Simulation summary

SCAN+rVV10 gives RhSr2(110) surface (#225) (t_film = 10.2 Å) a workfunction of 2.90 eV.